Computed values

With RPBE, we obtain for substitutional Mo at the Σ5(310)[001] symmetric tilt grain boundary in fcc Cu (coverage of 1 Mo per 0.20 nm² of grain boundary, strained in tension perpendicular to the boundary at 0 K without Poisson contraction, 40-site bicrystal supercell with a smallest lateral dimension of 3.6 Å and boundaries separated by 12 Å) (remark: not checked against measurements; usually a few % past an instability) an ideal tensile strength (the highest normal stress) of 16.6 GPa.
With DFT-r2SCAN, we obtain for the fcc gold Σ9 (221)[1-10] symmetric tilt grain boundary (T = 0 K, tension ⊥ GB, fixed transverse cell, 76-site bicrystal, min. width 5.8 Å, GB–GB distance 13 Å, E_cut = 450 eV) (remark: not checked against measurements; usually a few % past an instability) an ideal tensile strength (the highest normal stress) of 8.3 GPa.
With DFT-PBEsol, we obtain for an ordered alloy formed by replacing 1 out of every 16 Mo atoms with Cu in Mo [Im-3m] (Mo15Cu (Pm-3m), neutral cell, [100] uniaxial tension with lateral and shear stresses relaxed) (remark: not checked against measurements; earlier instabilities weren't tested) an ideal tensile strength (first peak of the true stress) of 23.9 GPa, an engineering tensile strain at the peak stress of 11.9 % and a change in the ideal tensile strength from the pure host's of -20.8 %.
Calculations on ZrS2 [P-3m1] (1T polytype, in tension along [0001], other stresses relaxed) with optB88-vdW (remark: the same calculation in r2SCAN+rVV10 missed its lab check) yield an ideal tensile strength (first peak of the true stress) of 1.69 GPa.
Calculations on HfO2 [Pca21] (polar orthorhombic structure, axes b < c < a, in tension along [010], other stresses relaxed) with DFT-PBEsol (remark: the same calculation in r2SCAN missed its lab check) yield an ideal tensile strength (first peak of the true stress) of 40.9 GPa.